Computed values

monoclinic HfO2 (P21/c) / PW91 (remark: doubtful: it includes the strain energy of another functional's geometry) / energy relative to the fluorite structure -80.07 meV/atom
tetragonal ZrO2 / DFT (LDA) (remark: doubtful: it includes the strain energy of another functional's geometry) / energy relative to the fluorite structure -18.50 meV/atom